Crystal  Symmetry  Theory  Remark  Result
K2VSbSe2S3  P21, No. 4  r²SCAN+rVV10  -  cell volume per atom 28.8 A^3/atom
Mg23ON15H  P1, No. 1  r²SCANh  -  calculated bandgap energy 2.12 eV
Ta3O7Br  Cmcm, No. 63  DD-r²SCANH with spin-orbit coupling  -  bandgap difference (lowest direct − fundamental, DD-r2SCANH) 0.06 eV
LiZnBeAlS4  P21, No. 4  r2SCAN  -  density ρ 2.71 g cm⁻³; atomisation energy per atom 4.03 eV/atom
Ag3Ga2O6  C2/m, No. 12  r2SCAN  the magnetic order is undecided  net spin moment 0.08 μB/atom
Ba3SnSi3Se  Pnma, No. 62  HSE06  -  calculated bandgap energy 1.45 eV
Sn12V5S22  P-1, No. 2  r²SCAN+rVV10  -  E_f -0.71 eV/atom
LaPt3Be2  Imm2, No. 44  r2SCAN  -  shear modulus of elasticity 35 GPa; modulus of elasticity 96 GPa